| crystal | space group | functional | result |
|---|---|---|---|
| rhombohedral double perovskite Ba₂LaIrO₆ | - | PBE | volume 16.0 Å^3/atom |
| GeSi₅N₈ | Pm | PBEsol | electron band mass 0.47 m_0 |
| IrNi3GeSi3 | Pm | optB86b-vdW | near-Fermi-level density of states (DOS, window half-width ≈ 0.2 eV) 0.276 states/eV per atom |
| TaWSn2S8 | Pmm2 | r2SCAN+rVV10 | formation enthalpy -0.55 eV/atom |